formula  symmetry  functional  result
AlEr2Si2  Immm, No. 71  PBEsol, quasi-harmonic to first order  mean linear CTE (300–1000 K, PBEsol) 11.2 ppm/°C; mean linear thermal expansivity at 300 K calculated with the PBEsol functional 10.4 ppm/°C; Grüneisen γ (PBEsol, 300 K) 1.52
W4Na3O12  Im-3, No. 204  PBEsol, quasi-harmonic to first order  mean linear CTE (300–1000 K, PBEsol) 10.8 ppm/°C; mean linear thermal expansivity at 300 K calculated with the PBEsol functional 9.5 ppm/°C; Grüneisen γ (PBEsol, 300 K) 1.56; PBEsol thermal pressure coefficient at 300 K 4.20 MPa/K